Calculated properties

Ni3In7 (Im-3m, no. 229)
functional: DFT (r2SCAN)
C11: 168 GPa
C12: 48.0 GPa
C44: 41.1 GPa